Computed values

According to r2SCAN with semicore states, a Zn atom (bonded to 4 O at 1.93 to 2.06 Å) in amorphous InGaZnO4 of low density (5.53 g/cm³) (defect-free, quenched sample 1) (remark: such values missed their lab check; a learned potential made the glass) has a ⁶⁷Zn quadrupolar coupling constant C_Q of -22.3 MHz.